{"formula": "monoclinic barium vanadium oxide BaV3O8", "sg": "C2/m", "xc": "MS0", "net moment [μB per atom]": 0.08}
{"formula": "TaNbNi2Si2", "sg": "Pmn21", "xc": "PET-MAD-S 1.6 (machine-learned potential)", "volume [Å³ per atom]": 13.3}
{"formula": "monoclinic lithium tin trichloride", "sg": "Pm", "xc": "PBEsol", "remark": "without LO-TO splitting", "top optical phonon [cm⁻¹]": 354}
{"formula": "cubic intermetallic Ni2Gd", "sg": "Fd-3m", "xc": "PBEsol", "energy of formation [eV per atom]": -0.44}
{"formula": "n-butane (C4H10)", "case": "-2.4% biaxial strain in the (001) plane", "xc": "HSE06+D3", "theoretical smallest direct gap [eV]": 8.537}
{"formula": "CdAlF5", "sg": "Immm", "xc": "HSE06", "theoretical band gap [eV]": 7.11}
{"formula": "Pu2Pt2Pb", "sg": "P4/mbm", "xc": "HSE06", "theoretical band gap [eV]": 0.00}
{"formula": "tetragonal potassium hexabromostannate", "sg": "I4/m", "xc": "HSEsol", "onset of strong absorption (10 per μm) [eV]": 3.516, "reflectance at 589 nm [%]": 9.889, "refractive index at 589 nm": 1.917, "extinction coefficient at 589 nm": 0.000, "refractive index at 193 nm": 2.466, "extinction coefficient at 193 nm": 0.917}
{"formula": "MnRuBr6", "sg": "C2/m", "xc": "r²SCAN+rVV10", "volume [Å³ per atom]": 27.2}
{"formula": "tetragonal intermetallic YCrNi6", "sg": "P4/mmm", "xc": "LDA", "remark": "without LO-TO splitting", "top optical phonon [cm⁻¹]": 297}
{"formula": "hexagonal scandium hafnium nitride ScHfN", "sg": "P-6m2", "case": "at 10 GPa", "xc": "LAK", "theoretical band gap [eV]": 0.00}
{"formula": "rhombohedral intermetallic W4Cr9", "sg": "R-3m", "xc": "r²SCAN+rVV10", "remark": "doubtful: the reference from which the result counts may be unsound", "energy of formation [eV per atom]": 0.27}
{"formula": "monoclinic strontium gold bismuth oxide Sr2AuBiO6", "sg": "C2/m", "xc": "PBEsol", "transverse speed of sound in a polycrystal [km/s]": 2.058, "elastic Debye temperature [K]": 279.4}
{"formula": "Co4Ga3Sn", "sg": "P4/mmm", "case": "+1.5% uniaxial strain along [100]", "xc": "LDA", "density of states within about 0.2 eV of the Fermi level [states/eV per atom]": 0.690}
{"formula": "Ir2NiCuAl6", "sg": "Amm2", "case": "at 2.5 GPa", "xc": "r2SCAN", "reflectance at 589 nm [%]": 42.05, "refractive index at 589 nm": 2.989, "extinction coefficient at 589 nm": 2.172, "refractive index at 193 nm": 1.944, "extinction coefficient at 193 nm": 2.363}
{"formula": "trigonal NiSr3As2O9", "sg": "P-3m1", "xc": "MACE-MPA-0 (machine-learned potential)", "lowest optical phonon at the zone centre (negative if imaginary) [cm⁻¹]": -178.3}
{"formula": "tetragonal intermetallic BaCuAg2In", "sg": "I4mm", "xc": "PBEsol", "volume [Å³ per atom]": 23.5}
{"formula": "Fe4GaAl5", "sg": "P4/mmm", "case": "spins ferromagnetic", "xc": "PBEsol", "density of states within about 0.4 eV of the Fermi level [states/eV per atom]": 0.822, "spin polarisation near the Fermi level [%]": -35.45, "shear modulus (Hill average) [GPa]": 83.93, "Young's modulus (Hill average) [GPa]": 211.9, "elastic constant C11 [GPa]": 255.3, "elastic constant C12 [GPa]": 114.7}
{"formula": "rhombohedral Zn2Cd3STe4", "sg": "R3m", "xc": "r2SCAN", "lattice constant a [Å]": 4.407, "lattice constant c [Å]": 54.60, "density [g/cm³]": 5.481, "mean distance to the nearest neighbour [Å]": 2.672}
{"formula": "ScHf2VC4", "sg": "P2/m", "case": "-1.5% biaxial strain in the (010) plane", "xc": "PBEsol", "volume [Å³ per atom]": 11.0}
{"formula": "Ga4TeSeS2", "sg": "P1", "xc": "SevenNet-0+D3(BJ) (machine-learned potential)", "shear modulus (Hill average) [GPa]": 10.86, "Young's modulus (Hill average) [GPa]": 28.53, "Poisson's ratio (Hill average)": 0.313, "longitudinal speed of sound in a polycrystal [km/s]": 2.929, "transverse speed of sound in a polycrystal [km/s]": 1.527, "elastic Debye temperature [K]": 175.2}
{"formula": "Pb4ZnSe4Te", "sg": "P3m1", "xc": "PET-OMAD-S (machine-learned potential)", "volume [Å³ per atom]": 28.9}
{"formula": "tetragonal lithium zinc gallium sulfide LiZn2GaS4", "sg": "I-42m", "case": "-0.8% biaxial strain in the (100) plane", "xc": "MACE-MPA-0+D3(BJ) (machine-learned potential)", "volume [Å³ per atom]": 19.4}
{"formula": "orthorhombic AuIF6", "sg": "Immm", "xc": "HSE06", "remark": "doubtful", "mean electron mass [electron masses]": 0.56}